Calculated properties

Nb diffusion along the Σ7 (321)[-111] symmetric tilt grain boundary in bcc Mo; RPBE (remark: the same calculation in r2SCAN missed its lab check; may depend on the cell's width); Nb interstitial(cy) migration barrier along [1-45]: 2.90 eV